{"formula": "beta-Si3N4", "sg": "P63/m", "case": "C on Si's site next to a vacancy of Si, charge 0, spin 1, about C1 symmetry, nucleus: N with 1 N at 1.37 Å and 2 Si at 1.84 to 1.85 Å, 3.12 Å from the atom with the most spin", "xc": "r2SCAN on HSE06 geometries", "remark": "the ground state is unsure", "quadrupole coupling eQVzz/h of ¹⁴N [MHz]": 3.81, "net spin on the atom (in its Voronoi cell) [electrons]": 0.457}
{"formula": "α-gallium nitride", "case": "F–vacancy complex (FN–VGa), charge +2, spin 3/2, about Cs symmetry, nucleus: N with 3 Ga at 1.93 to 1.94 Å, with the most spin, mean of 3 alike", "xc": "r2SCAN on HSE06 geometries", "remark": "a state with opposed spins is lower; the ground state is unsure", "quadrupole coupling eQVzz/h of ¹⁴N [MHz]": 4.25, "net spin on the atom (in its Voronoi cell) [electrons]": 0.850}